DFT results

[MACE-MPA-0 (machine-learned potential)] K4BePAs (No. 160), neutral phosphorus-on-beryllium antisite defect, 28-atom supercell, referenced to the pure elements: energy of formation = 0.32 eV
[r2SCAN+SOC] ThPt3 (No. 194): mean density of states in a window of roughly ±0.4 eV centred on EF = 0.257 states/eV per atom
[HSE06] TaTiRu2, slab model of the (110) surface, thickness t ≈ 9 Å (remark: doubtful: this k-mesh is coarse for a metal): WF = 4.67 eV
[PW91] Li2O (No. 225), neutral oxygen vacancy, 48-atom supercell, Li-rich conditions (remark: doubtful: it includes the strain energy of another functional's geometry): energy of formation = 1.29 eV
[SevenNet-0 (machine-learned potential)] PdNiB(100) slab (No. 31), 4.6-Å-thick slab: surface energy = 1.94 J/m2
[PET-MAD-S 1.6 (machine-learned potential)] vacancy-ordered double perovskite Rb2PtI6: E_f = -1.08 eV atom⁻¹
[WC] Ta2C(001) slab (No. 60), 10.7-Å-thick slab (remark: doubtful: it includes the strain energy of another functional's geometry): surface energy = 4.01 J/m2
[PBE+D3(BJ)] Sn3S4Se2 (No. 8): average layer-to-layer distance = 5.888 Å
[rev-vdW-DF2] PbHg2Zn3Se6 (Cm) (remark: doubtful: it includes the strain energy of another functional's geometry): E_f = -0.41 eV atom⁻¹
[PBE] Cs2Tl2Cl3F3 (No. 160), neutral chlorine vacancy, 30-atom simulation cell: average outward breathing displacement of the defect's nearest neighbours = -0.121 Å, largest atomic shift in the host crystal = 1.169 Å
[LDA] cubic SrF2 (Fm-3m), (311) surface, 8.8 Å film: EA = 1.73 eV
[PBE] ordered AlAs0.5Sb0.5 (No. 1), neutral aluminum vacancy (site 5 of 6), 24-atom supercell, referenced to the pure elements: energy of formation = 2.62 eV
[LDA] SrAgAs(11-20) slab (No. 194), 4.4-Å-thick slab: theoretical bandgap energy = 0.59 eV
[PBEsol] HfZrTi2N4 (No. 47), molybdenum-for-zirconium substitution, 1 of 4 replaced: a = 3.093 Å, b = 4.361 Å, length of lattice vector c = 6.196 Å, average distance from the impurity site to the 6 nearest atoms = 2.187 Å, relative change in volume per atom = -1.323 %
[optB88-vdW] In2BrI (Amm2), (110) surface, 9.8 Å film: surface energy = 0.24 J/m2
[PBEsol] δ-HAlO2 (No. 31), neutral hydrogen self-interstitial, 32-atom simulation cell: net spin magnetisation per cell = 1 Bohr magnetons, max. atomic spin moment ms = 0.350 Bohr magnetons
[r2SCAN] Hf2Ti2NbC3N2 (No. 44): E_f = -1.34 eV atom⁻¹
[LDA] RuCoSi2, slab model of the (100) surface, thickness t ≈ 9 Å: mean density of states in a window of roughly ±0.2 eV centred on EF = 0.504 states/eV per atom
[optB88-vdW] InGaAs2 (P3m1), (11-20) surface, 4.2 Å film: EA = 3.67 eV
[PBE] LiZnSb (No. 59), +0.5% biaxial strain in the (100) plane: a = 4.298 Å, b = 4.329 Å, length of lattice vector c = 6.815 Å
[SevenNet-l3i5 (machine-learned potential)] HfCoNiSi2 (No. 119), neutral silicon-on-cobalt antisite defect, 25-atom supercell, referenced to the pure elements: energy of formation = 1.56 eV
[PBEsol] monoclinic InGaO3(001) slab (No. 12), 17.7-Å-thick slab: average nearest-neighbour interatomic distance = 1.897 Å, film thickness t from the outermost nuclear positions = 16.69 Å, minimum nearest-neighbour distance = 1.815 Å
[PBEsol] WMoSi4 (Cmmm): E_f = -0.53 eV atom⁻¹
[PBE+D3(BJ)] Ga15FeSe16 (No. 156): a = 7.574 Å, length of lattice vector c = 15.54 Å